First-principles data

[ωB97M-V//r²SCAN+rVV10 with a CCSD(T) cluster correction] amorphous SiO2 bearing 1.4 free OH groups per nm², ligand transfer O* + COF2 → O-COF* + F*, which hands F to a top Si atom (originally bonded to 4 O), 1.45 nm² supercell (remark: not checked against measurements; one patch of a glass that a learned potential made; the site is in a strained three-membered ring; the surface is metastable, as it has a lower form): adsorption energy before reaction (negative if bound) = -0.36 eV, reaction energy (from the separated reactants to the product) = -2.26 eV